Simulation summary

* V2Ta2Mo3 (space group C2/m), on the lattice of V2W2Mo3: r²SCAN average nearest-neighbor distance 2.653 Å, mean distance d_avg of the 8 nearest atoms from the Ta site 2.725 Å
* monoclinic Hf3P4 (space group C2/m): PET-MAD-S 1.6 (machine-learned potential) G_VRH 67.59 GPa, polycrystalline Young's modulus (Hill) 159.1 GPa, νH 0.177, vL (polycrystal) 4.685 km s⁻¹, polycrystalline shear wave velocity 2.937 km s⁻¹, θD from elastic constants 355.0 K
* tetragonal RbNaPo (space group P4/nmm): HSE06 theoretical VBM–CBM gap 1.93 eV
* foordite (SnNb2O6): HSE06 theoretical VBM–CBM gap 2.50 eV; vs experiment: optical gap = 2.3 eV (powder, diffuse reflectance)